{"compound": "KBC₄N₄", "space_group": "I4₁/a", "method": "r²SCAN", "heat of formation [eV per atom]": 0.0}
{"compound": "Sn₂Pb₂In", "space_group": "I4/mmm", "method": "LDA", "net spin moment [Bohr magnetons per atom]": 0.0}
{"compound": "chalcopyrite MgSiAs2", "space_group": "I-42d", "method": "r²SCAN", "ε_inf": 8.68}
{"compound": "Rb2CuRhBr6", "space_group": "R-3", "method": "r2SCAN+rVV10", "V/N [Å3/atom]": 27}
{"compound": "ordered K₂.₅Li₂.₅Sb", "space_group": "P-3m1", "method": "phonons alone in PBEsol, at 300 K", "electronic mean free path ℓ at T = 300 K [nm]": 23.3}
{"compound": "AuBa₂Li", "space_group": "P6₃/mmc", "method": "r²SCAN", "D_calc [g cm⁻³]": 4.95, "E_coh per atom [eV per atom]": 2.69}
{"compound": "InCu₄Ca", "space_group": "F-43m", "method": "r²SCAN", "net spin moment [Bohr magnetons per atom]": 0.0}
{"compound": "La₂C₂Te", "space_group": "P3₁21", "method": "PBEsol", "theoretical Eg [eV]": 0.0}
{"compound": "Bi₃TlO₄I₂", "space_group": "Amm2", "system": "gap: HSE06, wavelength: 1550, thickness: 500", "method": "an independent-particle absorption spectrum with spin-orbit coupling (PBE, with HSE06's shift)", "theoretical energy of the absorption threshold above the fundamental gap, including spin–orbit interaction [eV]": 0.40, "polarization anisotropy of the absorption onset with spin-orbit coupling [eV]": 0.00, "optical absorption coefficient at 1550 nm including spin-orbit coupling [per μm]": 0.00, "solar cell efficiency limit η_max at 500 nm absorber thickness including spin-orbit interaction [%]": 12.5, "SOC-included refractive index at a wavelength of 1550 nm": 2.70, "Δn (1550 nm, with SOC)": 0.243}
{"compound": "half-Heusler NiMnSb", "space_group": "F-43m", "method": "PBEsol", "phonon-limited electrical resistivity at 300 K in the lowest-resistivity direction [uOhm cm]": 9.19, "mean spin polarisation of the phonon-limited current [%]": 100, "magnitude of the mean spin polarization P of the phonon-limited conductivity [%]": 100, "largest phonon-limited transport spin polarisation along any direction [%]": 100}
{"compound": "NaCl3", "space_group": "Pnma", "method": "r2SCAN+rVV10", "D_calc [g cm⁻³]": 2.07, "E_coh per atom [eV per atom]": 2.40}
{"compound": "K2Hg2SnSb", "space_group": "P-6m2", "method": "r²SCAN", "D_calc [g cm⁻³]": 5.71, "E_hull (compound itself excluded from the hull) [meV/atom]": 59, "E_coh per atom [eV per atom]": 1.74, "D(EF) [per eV per atom]": 0.21}
{"compound": "SnF3", "space_group": "R-3", "method": "G₀W₀@r2SCAN (with r2SCAN's spin-orbit coupling added)", "minimum vertical band gap from one-shot GW with spin-orbit coupling [eV]": 6.35, "theoretical difference between the direct and fundamental band gaps (G0W0+SOC) [eV]": 0.25}
{"compound": "Rb2HgSnSe4", "space_group": "I-42m", "method": "r²SCAN", "D_calc [g cm⁻³]": 5.37, "E_hull (compound itself excluded from the hull) [meV/atom]": -9, "E_coh per atom [eV per atom]": 2.79}
{"compound": "ScLiNa₂H₆", "space_group": "R3", "method": "r²SCAN", "net spin moment [Bohr magnetons per atom]": 0.0}
{"compound": "BiYBr₆", "space_group": "R3", "system": "temperature: 300, bands: hse06, carriers: holes, doping: 19", "method": "derived from HSE06 and from r2SCAN's bands fitted to HSE06's (with spin-orbit coupling)", "theoretical band-gap energy (incl. SOC) [eV]": 3.31}